Q: What does PBEsol give for the (100) surface of V2Nb5 (C2/m, No. 12) (film thickness 13.9 Å)?
A: The density of states within about 0.2 eV of the Fermi level is 1.308 states/eV per atom.

Task: estimate the PBE result for the (110) surface of ZnIrHfCa (F-43m, No. 216) (film thickness 9.4 Å).
Answer: work function 2.30 eV

Q: What does vdW-DF2 give for a sheet of SnVS2Se2 (C2/m, No. 12) (2-layer)?
A: The work function is 5.92 eV.

Task: estimate the GFN1-xTB (tight binding) result for ordered Sn0.0625Si0.4375Ge0.5 (P1, No. 1).
Answer: calculated widest gap near the Fermi level 0.307 eV and calculated gap between filled and empty levels 0.307 eV

Q: What does LDA give for the (10-11) surface of Mo2N (R-3m) (4.9 Å film)?
A: The work function is 4.45 eV.
Experimentally, Mo2N (phase not stated) has a work function of 5.33 eV.

Task: estimate the PBEsol result for the (0001) surface of 1T-MnLi2O2 (film thickness 10.5 Å).
Answer: surface energy 0.47 J/m²

Task: estimate the HSE06@PBE result for a sheet of ordered Mo0.5W0.5Se2 (C2/m, No. 12) (1 monolayer).
Answer: electron affinity 3.28 eV

Q: What does PBEsol give for ordered Ga0.5Al0.5As (F-43m, No. 216)?
A: The calculated widest gap near the Fermi level is 0.795 eV and the calculated gap between filled and empty levels is 0.795 eV.